First-principles data

r²SCAN gives Sn on the Al site (SnAl) (8-fold site) in Al4 Sc1 Y3 (P4/mmm, tetragonal) (1/16 substitution) a density of states within about 0.4 eV of the Fermi energy of 0.508 states/eV per atom.